{"formula": "melt-quenched amorphous Al0.57Bi0.37Ta0.06O1.56", "xc": "r²SCAN+rVV10", "remark": "a learned potential made the glass", "density [g/cm³]": 6.008, "Young's modulus [GPa]": 81.2, "mean coordination of the cations": 4.80, "mean bond length [Å]": 2.008, "formation energy [eV/atom]": -2.52}
{"formula": "a-Ni0.54Au0.46", "xc": "r²SCAN", "remark": "a learned potential made the glass", "density [g/cm³]": 14.33, "mean coordination": 11.7, "mean bond length [Å]": 2.659}
{"formula": "melt-quenched amorphous Hf0.68Zr0.19Si0.13O2", "xc": "r²SCAN", "remark": "a learned potential made the glass", "static dielectric constant": 18.2}
{"formula": "melt-quenched amorphous C-Si-H (31 at.% Si and 26 at.% H, balance C, 2.373 g/cm3)", "xc": "r²SCAN with HSE06's shift", "remark": "a learned potential made the glass; this method failed a lab check: refractive index", "refractive index at 633 nm": 2.377}
{"formula": "melt-quenched amorphous Y0.55Hf0.45O1.725", "xc": "r²SCAN", "remark": "a learned potential made the glass", "static dielectric constant": 18.7}
{"formula": "melt-quenched amorphous Ge0.3Te0.19Se0.51", "xc": "r²SCAN with HSE06's shift", "remark": "a learned potential made the glass", "refractive index at 1550 nm": 2.782}
{"formula": "melt-quenched amorphous In0.2Sb0.38Te0.27Se0.15", "xc": "r²SCAN+rVV10", "remark": "a learned potential made the glass", "density [g/cm³]": 5.959, "Young's modulus [GPa]": 29.6, "mean coordination": 3.20, "mean bond length [Å]": 2.853, "formation energy [eV/atom]": -0.153}
{"formula": "a-Co0.58Nb0.16Si0.16B0.1", "xc": "r²SCAN", "remark": "a learned potential made the glass", "density [g/cm³]": 7.899, "mean coordination": 12.0, "mean bond length [Å]": 2.530, "formation energy [eV/atom]": -0.138}